Computed values

BaV2O6 (barium metavanadate) (P2_1/c, #14) by r2SCAN with spin–orbit coupling -> VB spin splitting 0.00 meV, k-linear spin-splitting coefficient of the valence band 0.00 eV Å, magnitude of the conduction-band spin splitting 0.00 meV, spin-splitting coefficient αCB 0.00 eV Å
La10S19 (P42/n) by r2SCAN with spin–orbit coupling -> VB spin splitting 0.00 meV, k-linear spin-splitting coefficient of the valence band 0.00 eV Å, magnitude of the conduction-band spin splitting 0.00 meV, spin-splitting coefficient αCB 0.00 eV Å
BiGa2SbO8 (Cmmm) by r2SCAN with spin–orbit coupling -> VB spin splitting 0.00 meV, k-linear spin-splitting coefficient of the valence band 0.00 eV Å, magnitude of the conduction-band spin splitting 0.00 meV, spin-splitting coefficient αCB 0.00 eV Å
BeCs3Cl5 (I4/mcm, #140) by r2SCAN with spin–orbit coupling -> VB spin splitting 0.00 meV, k-linear spin-splitting coefficient of the valence band 0.00 eV Å, magnitude of the conduction-band spin splitting 0.00 meV, spin-splitting coefficient αCB 0.00 eV Å
ordered Hg0.5Cd0.5Br2 (P-4m2, #115) by r2SCAN with spin–orbit coupling -> VB spin splitting 5 meV, k-linear spin-splitting coefficient of the valence band 0.17 eV Å, magnitude of the conduction-band spin splitting 0.00 meV, spin-splitting coefficient αCB 0.08 eV Å
AlTe (aluminium monotelluride) (C2/m, #12) by r2SCAN with spin–orbit coupling -> VB spin splitting 0.00 meV, k-linear spin-splitting coefficient of the valence band 0.00 eV Å, magnitude of the conduction-band spin splitting 0.00 meV, spin-splitting coefficient αCB 0.00 eV Å
C14H24N6Rb2 (P-1, #2) by r2SCAN with spin–orbit coupling -> VB spin splitting 0.00 meV, k-linear spin-splitting coefficient of the valence band 0.00 eV Å, magnitude of the conduction-band spin splitting 0.00 meV, spin-splitting coefficient αCB 0.00 eV Å
TiBi3Ag3S8 (R-3m, #166) by r2SCAN with spin–orbit coupling -> VB spin splitting 0.00 meV, k-linear spin-splitting coefficient of the valence band 0.00 eV Å, magnitude of the conduction-band spin splitting 0.00 meV, spin-splitting coefficient αCB 0.00 eV Å